Computed values

DFT-r2SCAN gives SrNiGe [Pnma] a ρ(300 K) of 61.0 μΩ cm.
PBEsol + SOC predicts that ZrW2 [Fd-3m] has a ρ(300 K) of 12.0 μΩ cm.